First-principles data

Crystal  Symmetry  Case  Theory  Result
GaFe<sub>3</sub>Si<sub>2</sub>  P6/mmm  -  DFT-HSE06  N(E) within ~0.4 eV of E<sub>F</sub> 0.240 states/eV per atom; spin polarization P close to the Fermi level -25.51 %; highest spin magnetic moment among all atomic sites 2.407 Bohr magnetons
Al<sub>3</sub>Cu<sub>3</sub>Ni<sub>3</sub>Nb<sub>2</sub>Ti  Imm2  -  BEEF-vdW  N(E) within ~0.4 eV of E<sub>F</sub> 0.474 states/eV per atom; alloy formation enthalpy from the F-43m parent compounds TiNiCuAl and NbNiCuAl -14.27 meV atom⁻¹
Al<sub>4</sub>Mo  Cm  Bi<sub>Mo</sub> (11-fold site), site fraction 1/6  DFT-PBEsol  N(E) within ~0.4 eV of E<sub>F</sub> 0.326 states/eV per atom
Sn<sub>5</sub>InAu<sub>3</sub>Ni<sub>3</sub>  P3m1  -  rev-vdW-DF2  N(E) within ~0.4 eV of E<sub>F</sub> 0.452 states/eV per atom
Al<sub>2</sub>Y<sub>3</sub>  P4/mbm  -  BEEF-vdW  N(E) within ~0.4 eV of E<sub>F</sub> 1.236 states/eV per atom
Al<sub>9</sub>Ni<sub>2</sub>Ba  P6/mmm  -  LAK  N(E) within ~0.4 eV of E<sub>F</sub> 0.320 states/eV per atom
AlPtTi  P6<sub>3</sub>/mmc  Ge<sub>Al</sub>, site fraction 1/12  BEEF-vdW  N(E) within ~0.4 eV of E<sub>F</sub> 0.764 states/eV per atom
Sn<sub>2</sub>Si<sub>6</sub>C<sub>7</sub>Ge  R3m  Ge<sub>i</sub>[0], 48-site supercell  vdW-DF2  N(E) within ~0.4 eV of E<sub>F</sub> 0.082 states/eV per atom